orthorhombic GdIn [Pmmm, no. 47] was studied in r2SCAN meta-GGA, where its plasma frequency equals 3.73 eV, its rms Fermi velocity equals 4.89 ×10⁵ m/s, its resistivity times mean free path equals 19.9 ×10⁻¹⁶ Ω m², its lowest plasma frequency equals 2.35 eV, its highest plasma frequency equals 4.34 eV and its resistivity times mean free path along best axis equals 14.6 ×10⁻¹⁶ Ω m².
Within r2SCAN meta-GGA, monoclinic Fe3Rh2Ir4 [C2/m, no. 12] is found to have a plasma frequency of 2.66 eV, a rms Fermi velocity of 2.35 ×10⁵ m/s, a resistivity times mean free path of 17.9 ×10⁻¹⁶ Ω m², a lowest plasma frequency of 2.16 eV, a highest plasma frequency of 3.05 eV and a resistivity times mean free path along best axis of 13.4 ×10⁻¹⁶ Ω m².